gas-phase formation of WH3Br2 and AlH2Br from WH2Br3 and AlH3 via ligand exchange by transition-state theory with Eckart tunneling on r2SCAN-D4//ωB97X-D3(BJ) (remark: not checked against measurements; in ωB97M-V at 300 °C it's limited by collisions, so only an upper bound; overstated, as the saddle lies below the reactants; the pair may be trapped as a complex; strong spin-orbit coupling is left out) -> log₁₀[k∞(100 °C)/(cm³ molec⁻¹ s⁻¹)] -9.4, log₁₀[k∞(200 °C)/(cm³ molec⁻¹ s⁻¹)] -9.3, log₁₀[k∞(300 °C)/(cm³ molec⁻¹ s⁻¹)] -9.3, log₁₀[k∞(400 °C)/(cm³ molec⁻¹ s⁻¹)] -9.3